Computed values

SrAl2H2 (space group P-3m1) by r²SCAN → PDOS(E_F) of strontium 4d orbitals per eV per atom of Sr 0.088, PDOS(E_F) of aluminum 3p orbitals per eV per atom of Al 0.067, PDOS(E_F) of hydrogen 1s orbitals per eV per atom of H 0.002
Ba3Pd8Ag (space group R3m) by r²SCAN → PDOS(E_F) of barium 5d orbitals per eV per atom of Ba 0.17, PDOS(E_F) of palladium 4d orbitals per eV per atom of Pd 0.58, PDOS(E_F) of silver 4d orbitals per eV per atom of Ag 0.013
PdSn4 (space group P4/nbm) by r²SCAN → PDOS(E_F) of palladium 4d orbitals per eV per atom of Pd 0.23, PDOS(E_F) of tin 5s orbitals per eV per atom of Sn 0.10, PDOS(E_F) of tin 5p orbitals per eV per atom of Sn 0.35
La3ScO (space group Pm-3m) by r2SCAN+rVV10 → PDOS(E_F) of lanthanum 5d orbitals per eV per atom of La 0.79, PDOS(E_F) of lanthanum 4f orbitals per eV per atom of La 0.086, PDOS(E_F) of scandium 3d orbitals per eV per atom of Sc 1.04, PDOS(E_F) of oxygen 2p orbitals per eV per atom of O 0.027
Mg3Rh4Sn (space group P4/mmm) by r²SCAN → PDOS(E_F) of rhodium 4d orbitals per eV per atom of Rh 0.43, PDOS(E_F) of tin 5s orbitals per eV per atom of Sn 0.040, PDOS(E_F) of tin 5p orbitals per eV per atom of Sn 0.23
Pd3AgB (space group Pm-3m) by r²SCAN → PDOS(E_F) of palladium 4d orbitals per eV per atom of Pd 0.059, PDOS(E_F) of silver 4d orbitals per eV per atom of Ag 0.010, PDOS(E_F) of boron 2p orbitals per eV per atom of B 0.11
VCrRuAl (space group F-43m) by r²SCAN → PDOS(E_F) of vanadium 3d orbitals per eV per atom of V 0.66, PDOS(E_F) of chromium 3d orbitals per eV per atom of Cr 0.75, PDOS(E_F) of ruthenium 4d orbitals per eV per atom of Ru 0.46, PDOS(E_F) of aluminum 3p orbitals per eV per atom of Al 0.10
Ca2PdAu (space group P21/m) by r²SCAN → PDOS(E_F) of calcium 3d orbitals per eV per atom of Ca 0.26, PDOS(E_F) of palladium 4d orbitals per eV per atom of Pd 0.078, PDOS(E_F) of gold 5d orbitals per eV per atom of Au 0.030
perovskite Sc3AlN by r²SCAN → PDOS(E_F) of scandium 3d orbitals per eV per atom of Sc 0.75, PDOS(E_F) of aluminum 3p orbitals per eV per atom of Al 0.010, PDOS(E_F) of nitrogen 2p orbitals per eV per atom of N 0.020
PaIrPd2 (space group P4/mmm) by r²SCAN → PDOS(E_F) of protactinium 6d orbitals per eV per atom of Pa 0.034, PDOS(E_F) of protactinium 5f orbitals per eV per atom of Pa 0.69, PDOS(E_F) of iridium 5d orbitals per eV per atom of Ir 0.020, PDOS(E_F) of palladium 4d orbitals per eV per atom of Pd 0.013
LaNiIn (space group P-62m) by r²SCAN → PDOS(E_F) of lanthanum 5d orbitals per eV per atom of La 0.95, PDOS(E_F) of lanthanum 4f orbitals per eV per atom of La 0.14, PDOS(E_F) of nickel 3d orbitals per eV per atom of Ni 0.58, PDOS(E_F) of indium 5s orbitals per eV per atom of In 0.046, PDOS(E_F) of indium 5p orbitals per eV per atom of In 0.88
Sc4InSnC2 (space group P-6m2) by r²SCAN → PDOS(E_F) of scandium 3d orbitals per eV per atom of Sc 0.20, PDOS(E_F) of indium 5s orbitals per eV per atom of In 0.053, PDOS(E_F) of indium 5p orbitals per eV per atom of In 0.25, PDOS(E_F) of tin 5s orbitals per eV per atom of Sn 0.029, PDOS(E_F) of tin 5p orbitals per eV per atom of Sn 0.25, PDOS(E_F) of carbon 2p orbitals per eV per atom of C 0.012